[PBEsol] InP with a thickness of 1.55 µm and a doping concentration of 1 × 10¹⁵ cm⁻³: mixing energy relative to the binary end members = 0.0 meV atom⁻¹
[PBEsol] 10 µm of 2H-BN, doped to 2e15 cm⁻³: mixing energy relative to the binary end members = 16.4 meV atom⁻¹
[PBEsol] 10 µm of 3C-C, doped to 1e16 cm⁻³: mixing energy relative to the binary end members = 0.0 meV atom⁻¹
[PBEsol] 40-µm-thick 4H-SiC layer with a doping concentration of 2 × 10¹⁵ cm⁻³: mixing energy relative to the binary end members = 0.0 meV atom⁻¹
[PBEsol] AlGaIn2As4 (thickness 1.4 µm, doping 2e16 cm⁻³): mixing energy relative to the binary end members = 16.6 meV atom⁻¹
[PBEsol] Ga3InSb4 strained by +1.4%: mixing energy relative to the binary end members = 13.3 meV atom⁻¹
[PBEsol] 1 µm of In4AsP3, doped to 1e15 cm⁻³: mixing energy relative to the binary end members = 4.5 meV atom⁻¹
[PBEsol] InAs at +0.6% strain: mixing energy relative to the binary end members = 0.0 meV atom⁻¹
[PBEsol] GeSi with a thickness of 1.6 µm and a doping concentration of 1 × 10¹⁵ cm⁻³: mixing energy relative to the binary end members = 14.4 meV atom⁻¹
[PBEsol] 10-µm-thick 3C-SiC drift layer with a doping concentration of 4 × 10¹⁶ cm⁻³: mixing energy relative to the binary end members = 0.0 meV atom⁻¹
[PBEsol] In4As3Sb strained by −1.2%: mixing energy relative to the binary end members = 17.6 meV atom⁻¹
[PBEsol] Ga3InAs4 strained by +0.8%: mixing energy relative to the binary end members = 17.3 meV atom⁻¹
[PBEsol] AlGaIn2Sb4 at −2% strain: mixing energy relative to the binary end members = 12.2 meV atom⁻¹
[PBEsol] 20 µm wurtzite AlGa3N4 layer with a doping concentration of 2.4×10¹⁶ cm⁻³: mixing energy relative to the binary end members = 4.1 meV atom⁻¹
[PBEsol] AlIn3Sb4 at −1.3% strain: mixing energy relative to the binary end members = 4.7 meV atom⁻¹
[PBEsol] 0.92 µm of GaP, doped to 1e15 cm⁻³: mixing energy relative to the binary end members = 0.0 meV atom⁻¹